| formula | symmetry | system | method | change in volume [%] |
|---|---|---|---|---|
| ScAl3B2N6 | P3m1 | at a pressure of 8 GPa | DFT-PBE | -3.685 |
| K2NaBiF6 | P4/mmm | at a pressure of 3 GPa | DFT-PBEsol | -7.137 |
| GeSn4S2Te3 | I4mm | at a pressure of 1 GPa | DFT-r2SCAN | -2.632 |
| SnTiN2 | R-3m | at a pressure of 15 GPa | DFT-PBEsol | -7.342 |
| PdCu3InBi | P-6m2 | at 8 GPa | DFT-r2SCAN | -6.720 |
| Ti2V3MoN6 | P3m1 | at a pressure of 10 GPa | DFT-PBE | -3.030 |
| rhombohedral MoS2 | - | at a pressure of 2 GPa | PBE+D3(BJ) | -3.439 |
| TaVSe5 | I4mm | at 2 GPa | DFT-PBEsol | -4.356 |
| TiO2 | P42/nmc | at a pressure of 8 GPa | DFT-PBEsol | -4.385 |
| MgZnO2 | P3m1 | at a pressure of 5 GPa | DFT-PBEsol | -3.464 |
| Cu2InAlO4 | P-3m1 | at a pressure of 1.5 GPa | DFT-PBE | -1.132 |
| In2AlP2As | P3m1 | at a pressure of 2 GPa | DFT-PBE | -2.971 |
| ZrTaCSi | R3m | at 16 GPa | DFT-PBE | -7.532 |
| WS3 | P-421m | at a pressure of 1.5 GPa | rev-vdW-DF2 | -11.38 |
| HfZr4O10 | R-3m | at a pressure of 3 GPa | DFT-PBE | -1.216 |
| Ca2TiCrO6 | P4/mmm | at a pressure of 12 GPa | DFT-PBE | -5.771 |
| KScAg4O4 | I-4m2 | at a pressure of 10 GPa | DFT-r2SCAN | -10.72 |
| La2RuAlO6 | P4/mmm | at 12 GPa | DFT-PBEsol | -4.967 |
| TlInNP | R3m | at a pressure of 1.5 GPa | DFT-PBEsol | -1.791 |
| La2Ag2Ti3O10 | I4/mmm | at a pressure of 2.5 GPa | DFT (LDA) | -1.584 |
| SrAl2ZrO6 | P4/mmm | at 3 GPa | DFT-PBEsol | -1.391 |
| PbAs2O6 | P-31m | at a pressure of 10 GPa | DFT-PBEsol | -7.028 |
| GaAl2PAs2 | P3m1 | at a pressure of 2 GPa | DFT-PBEsol | -2.460 |
| ScSr2VO6 | P4/mmm | at 2 GPa | DFT-PBE | -1.347 |
| Pb2GaTaN4 | P4mm | at a pressure of 3 GPa | DFT-PBEsol | -2.159 |
| B6N5P | P-6m2 | at a pressure of 8 GPa | r2SCAN+D3(BJ) | -12.92 |
| Ba2SnPbO6 | P4/mmm | at 2.5 GPa | DFT-PBEsol | -1.863 |
| BCT-ZnO | - | at a pressure of 1.5 GPa | DFT-PBEsol | -1.150 |
| GeSb2Te4 | I-4m2 | at 0.5 GPa | DFT-PBE | -1.224 |
| Hf2Zr3O10 | R-3m | at a pressure of 8 GPa | DFT-PBE | -3.046 |
| L10 FePd | - | at a pressure of 10 GPa | DFT-PBEsol | -4.412 |
| AlB2-type NbB2 | P6/mmm | at 5 GPa | DFT-PBE | -1.670 |